{"compound": "Sm2Pt2O7", "space_group": "Fd-3m", "method": "r2SCAN", "formation energy [eV/atom]": -2.18}
{"compound": "K2Mg3Ge5O14", "space_group": "P-1", "system": "no spin", "method": "r2SCAN+U", "bulk modulus [GPa]": 86}